Q: What does r²SCAN+rVV10 give for CaLa2As2 in P4/mbm?
A: The interband ε2 (0.5 eV) is 9.8, the interband ε2 (0.75 eV) is 14, the interband ε2 (1 eV) is 15, the interband ε2 (1.25 eV) is 13, the interband ε2 (1.5 eV) is 8.4 and the interband ε2 (2 eV) is 8.3.